DFT results

With CCSD(T)//ωB97X-D3(BJ), we obtain for the loss of CO from Pt(CO)2(OH2) to give Pt(CO)(OH2) in the gas phase (remark: not checked against measurements) an energy required to break the bond at T = 0 K of 0.76 eV.

Calculations on the reaction between surface-bound Al(CH3) and H that leaves Al and CH4 adsorbed on the (321) plane of molybdenum with RPBE//rev-vdW-DF2 (remark: a lower path, on which other bonds change too, may exist) yield a ΔE‡ from the separately adsorbed reactants of 1.74 eV.